[r2SCAN] monoclinic Ge3Hf2N8Si [No. 8], In_Ge defect (3-fold site), 1 in 6: cell spin magnetic moment = 0.938 Bohr magnetons, largest on-site spin moment = 0.131 Bohr magnetons
[HSE06] tetragonal CuGa4Pt(101) surface [No. 123], 6.7 Å film (remark: doubtful: it includes the strain energy of another functional's geometry): surface energy σ = 0.9 J m-2
[PBEsol] orthorhombic AlGa2Ni [No. 63]: lowest zone-centre optic mode frequency (negative when imaginary) = 102.2 cm-1
[PBEsol] rhombohedral Ag3KS3SeZr [No. 160]: v_t (polycrystal) = 1.648 km/s, Θ_D (elastic) = 185.8 K
[optPBE-vdW] monoclinic Pb3S3Sn2Te2 [No. 8], As_S defect (next to 5 Pb and 1 Sn), 1 in 9 (remark: doubtful: it includes the strain energy of another functional's geometry): substitution energy E_sub = 1.6 eV
[PET-MAD-S 1.6 (machine-learned potential)] tetragonal Ga8Sn(100) surface [No. 139], 8.7 Å film: surface energy σ = 0.3 J m-2
[r2SCAN] trigonal Sc2Se [No. 164], Sc_i^0 defect, 27-atom cell (remark: doubtful: a label or description may not fit the structure that was computed): mean density of states in a window of roughly ±0.4 eV centred on E_F = 0.928 states/eV per atom
[HSE06] tetragonal AlTi3 [No. 139], V_Al^0 defect, 36-atom cell: mean density of states in a window of roughly ±0.4 eV centred on E_F = 0.706 states/eV per atom